Simulation summary

Within GGA-PBEsol, one adsorbed Cu atom at a step along the close-packed direction of Cu(100) with an alternating Cu–Ti edge (remark: the added element's arrangement is assumed) is found to have an adsorption energy difference between the foot of the step and the terrace (step minus terrace, negative if the step is favored) of -0.531 eV.
a lone iridium adatom at a B step on Ir(111) whose edge has aluminum in every second site was studied in RPBE (remark: the adatom is metastable, as it's lower once it enters or rearranges the surface; the added element's arrangement is assumed), where its adsorption energy difference between the foot of the step and the terrace (step minus terrace, negative if the step is favored) equals -0.933 eV.
Within GGA-PBEsol, a single Rh adatom at an A step (with a square microfacet), with Sn in every second site of its edge, of Rh(111) (remark: the added element's arrangement is assumed) is found to have an adsorption energy difference between the foot of the step and the terrace (step minus terrace, negative if the step is favored) of -1.285 eV.
Within RPBE, a single Ru adatom at a B step of stepped Ru(0001) (triangular microfacet, every third step-edge site being Mn) (remark: functionals disagree on its spin; the added element's arrangement is assumed) is found to have an adsorption energy difference between the foot of the step and the terrace (step minus terrace, negative if the step is favored) of -0.405 eV.